Within r2SCAN, In₂Ga₂AlSb₅ (space group C222₁) is found to have a lattice parameter a of 6.308 Å, a lattice constant b of 31.61 Å, a c of 6.311 Å, a density of 5.305 g/cm^3, a mean nearest-neighbour distance of 2.707 Å and an average distance from Ga to its 4 nearest neighbors of 2.681 Å.
Within r2SCAN, carbon incorporated on the nitrogen sublattice in Li₂MnN₂ (space group P-3m1) (doped with 4.17% carbon) is found to have a lattice parameter a of 3.009 Å, a c of 5.298 Å, a doped-site bond distance d_avg, averaged over the 6 nearest neighbours of 2.008 Å and a relative change in volume per atom of 0.505 %.
Within PBE, lead incorporated on the tin sublattice in VCo₂Sn (space group Fm-3m) (1/8 substitution) is found to have a lattice parameter a of 6.034 Å, a doped-site bond distance d_avg, averaged over the 8 nearest neighbours of 2.664 Å and a relative change in volume per atom of 0.685 %.
Within r²SCAN+SOC, As substituting for Si in Y2AlSi2 (space group C2/m) (1 in 14) is found to have a N(E) within ~0.4 eV of EF of 0.367 states/eV per atom.
Within PBE, the (010) surface of W₂TiVO₈ (space group Cmmm) (film thickness 10.3 Å) (remark: doubtful) is found to have a N(E) within ~0.2 eV of EF of 0.686 states/eV per atom.
Si4Ge3C (space group P-43m) was studied in PBEsol (remark: doubtful: it includes the strain energy of another functional's geometry), where its energy of mixing ΔE_mix (reference states: SiGe and SiC, both in space group F-43m) equals 258.9 meV per atom.
Within GFN1-xTB (tight binding), ordered Si₀.₃₇₅Ge₀.₆₂₅ (space group P-43m) is found to have a maximum zone-centre phonon frequency ω_max of the modelled cell of 326.7 cm⁻¹ and an alloy formation energy referenced to the Fd-3m phases of silicon and germanium of -48.10 meV per atom.
Within PBEsol, tin incorporated on the zirconium sublattice (site 1 of 2) in ordered Hf₀.₂₅Zr₀.₇₅O₂ (space group Pmm2) (1/6 substitution) is found to have a lattice parameter a of 3.607 Å, a lattice constant b of 7.111 Å, a c of 5.198 Å, a doped-site bond distance d_avg, averaged over the 4 nearest neighbours of 2.011 Å and a relative change in volume per atom of 0.837 %.
The (010) surface of ordered Cd₀.₂₅Zn₀.₇₅O (space group Cm) (film thickness 5.0 Å) was studied in PBE (remark: doubtful: it includes the strain energy of another functional's geometry), where its surface energy σ equals 1.0 J m⁻².
Within r2SCAN, the (110) surface of skutterudite RhSb₃ (film thickness 3.3 Å) is found to have a surface energy σ of 0.9 J m⁻².
Within PBE, Au substituting for Co (site 3 of 5) in RhCo2 (space group P-6m2) (12.5% Au) is found to have a N(E) within ~0.4 eV of EF of 1.115 states/eV per atom, a spin polarisation in the vicinity of the Fermi level of -33.15 %, a total magnetic moment per cell of 14.98 μB and a largest atomic spin magnetic moment of 1.959 μB.
Within PBE, GaAlSeS2 (space group Cm) is found to have a calculated bandgap of 1.1 eV.
P substituting for O in rutile GeO2 (space group P42/mnm) (1 in 16) was studied in PBE+D3 (remark: doubtful: it includes the strain energy of another functional's geometry), where its ΔE_sub equals 6.3 eV.
The (110) surface of L10 FeNi (space group P4/mmm) (film thickness 5.2 Å) was studied in PBEsol, where its mean nearest-neighbour distance equals 2.444 Å, its slab thickness between the outermost nuclei equals 3.469 Å and its minimum nearest-neighbour distance equals 2.432 Å.
Within LDA, a (111) film of AuIn2 (about 11 Å thick, with Al for the outermost In) is found to have a WF of 4.5 eV.
Within r2SCAN, a (100) film of NiPt (about 9 Å thick ({111} on the underlying cubic axes), with Cu for the outermost Pt) is found to have a N(E) within ~0.2 eV of EF of 0.772 states/eV per atom, a spin polarisation in the vicinity of the Fermi level of -56.02 % and a largest atomic spin magnetic moment of 0.961 μB.
Within optB88-vdW, a (010) film of CoFe (~10 Å slab cut parallel to the {110} planes of the cubic parent structure) is found to have a N(E) within ~0.2 eV of EF of 0.984 states/eV per atom, a spin polarisation in the vicinity of the Fermi level of -65.45 % and a largest atomic spin magnetic moment of 2.742 μB.
Within LDA, Si₂P₂O (space group Cmc2₁) is found to have a calculated largest gap near EF of 1.373 eV and a calculated HOMO-LUMO gap of 1.373 eV.
Within PBE, the (100) surface of BaCuCoAs₂ (space group I-4m2) (film thickness 4.1 Å) is found to have a surface energy σ of 0.6 J m⁻².
A neutral lutetium vacancy defect in RbLuSe₂ (space group R-3m) (vs. pure elements, 28 atoms/cell) was studied in PBE, where its formation energy equals 8.1 eV.
MgCdZnS₃ (space group P3m1) was studied in PBEsol, where its lattice parameter a equals 3.960 Å and its c equals 9.789 Å.
Within PET-MAD-S 1.6 (machine-learned potential), gallium incorporated on the silicon sublattice (site 3 of 3) in TaSiC₂ (space group P3m1) (1/9 substitution) is found to have a ΔE_sub of 0.8 eV.
Within LAK, the (001) surface of Al₄GeO₈ (space group C2/m) (film thickness 15.1 Å) is found to have a calculated lowest direct band-gap energy E_dir of 2.945 eV.
TaWMo₂ (space group P2/m) was studied in EAM (force field), where its bulk elastic modulus equals 261 GPa.
The (11-20) surface of Sn₂GeSeTe₂ (space group P3m1) (film thickness 4.3 Å) was studied in PBEsol, where its surface energy σ equals 0.3 J m⁻².
Within SevenNet-l3i5 (machine-learned potential), Gd₄LuSc₃O₁₂ (space group P-1) is found to have a bulk elastic modulus of 155 GPa.
Within PBE, the (110) surface of tetragonal WSi₂ (film thickness 15.9 Å) (remark: doubtful: it includes the strain energy of another functional's geometry) is found to have a surface energy σ of 2.3 J m⁻².
InGa₃P₂Sb₂ (space group Fmm2) was studied in PET-MAD-S 1.6 (machine-learned potential), where its average volume per atom equals 26 Å³ per atom.
Within SevenNet-l3i5 (machine-learned potential), HfNbMo₂Co₄Si₄ (space group Pm) is found to have a bulk elastic modulus of 210 GPa.
ordered In₀.₂Ga₀.₈Sb (space group R3m) was studied in RPBE (remark: doubtful: it includes the strain energy of another functional's geometry), where its heat of formation equals -0.1 eV atom⁻¹.
A neutral tantalum vacancy defect (next to 6 Si, 2 Ta and 4 W) in Ta₂WTiSi₄ (space group Pmm2) (cell size N_atoms = 32) was studied in LDA, where its N(E) within ~0.4 eV of EF equals 0.576 states/eV per atom.
Within HSE06, ZrWO₅ (space group Pm) is found to have a calculated bandgap of 2.0 eV.